Simulation summary

| formula | functional | remark | result |
|---|---|---|---|
| GaSe homobilayer (parent space group 194) | r²SCAN+rVV10 | this method failed a lab check: work of separation | work of separation W_sep 0.239 J m⁻² |
| RuAl (110) [Pm-3m] on a Sr2GeSe4 (100) [Ama2] substrate, coincidence cell 2 | r²SCAN+rVV10 | this method failed a lab check: work of separation | W_sep 1.52 J m⁻² |
| CaO2H2 (0001) [P-3m1] on a SrMg2Bi2 (0001) [P-3m1] substrate | r²SCAN+rVV10 | - | W_sep 0.573 J m⁻²; shortest nearest-neighbour distance across the interface 2.11 Å; interface dipole potential -2.59 eV |
| SrAgP (0001) [P63/mmc] on a TiO2 (100) [P42/mnm] substrate, coincidence cell 2 | r²SCAN+rVV10 | - | W_sep 1.04 J m⁻²; shortest nearest-neighbour distance across the interface 2.36 Å; interface dipole potential -3.70 eV |
| Pt2Si (112) [I4/mmm] on a LaTaO4 (100) [P21/c] substrate | r²SCAN+rVV10 | this method failed a lab check: work of separation | W_sep 1.31 J m⁻² |
| CuGaSe2 (110) [I-42d] on a MoO3 (100) [Pnma] substrate | r²SCAN+rVV10 | - | W_sep 0.424 J m⁻²; shortest nearest-neighbour distance across the interface 1.96 Å; interface dipole potential -1.46 eV |
| BaCu2O2 (001) [I41/amd] on a ZnSe (100) [F-43m] substrate | r²SCAN+rVV10 | - | W_sep 1.28 J m⁻²; shortest nearest-neighbour distance across the interface 1.91 Å; interface dipole potential -2.04 eV |
| ScNi2 (110) [Fd-3m] on a SrHg (110) [Pm-3m] substrate | r²SCAN+rVV10 | - | W_sep 2.18 J m⁻²; shortest nearest-neighbour distance across the interface 2.47 Å; ΔΦ (ScNi2 relative to SrHg) 1.29 eV |
| GaAs (110) [F-43m] on a KBiS2 (10-14) [R-3m] substrate | r²SCAN+rVV10 | - | W_sep 0.543 J m⁻²; shortest nearest-neighbour distance across the interface 2.34 Å; interface dipole potential 1.59 eV |
| Co (111) [Fm-3m] on a La2O3 (0001) [P-3m1] substrate | r²SCAN+rVV10 | this method failed a lab check: work of separation | W_sep 1.34 J m⁻² |
| ScPtSb (110) [F-43m] on a Ge (110) [Fd-3m] substrate, coincidence cell 2 | r²SCAN+rVV10 | - | W_sep 1.73 J m⁻²; shortest nearest-neighbour distance across the interface 2.56 Å; interface dipole potential -0.587 eV |
| Mg (0001) [P63/mmc] on a ScRh3 (100) [Pm-3m] substrate, coincidence cell 3 | r²SCAN+rVV10 | - | W_sep 3.70 J m⁻²; shortest nearest-neighbour distance across the interface 2.54 Å; ΔΦ (Mg relative to ScRh3) -1.06 eV |
| Im-3m V(110) on Amm2 BaTiO3(100), fit 2 | r²SCAN+rVV10 | this method failed a lab check: work of separation | W_sep 3.21 J m⁻² |
| Fm-3m HfC(100) on Pca21 HfO2(100) | r²SCAN+rVV10 | this method failed a lab check: work of separation | W_sep 2.07 J m⁻² |
| SrS (100) [Fm-3m] on a SrIn2O4 (001) [Pnma] substrate | r²SCAN+rVV10 | - | W_sep 0.825 J m⁻²; shortest nearest-neighbour distance across the interface 2.45 Å; interface dipole potential -0.485 eV |
| Li (100) [Im-3m] on a Fe3Al2Si4 (010) [Cmcm] substrate | r²SCAN+rVV10 | - | W_sep 2.28 J m⁻²; shortest nearest-neighbour distance across the interface 2.38 Å; ΔΦ (Li relative to Fe3Al2Si4) -2.07 eV |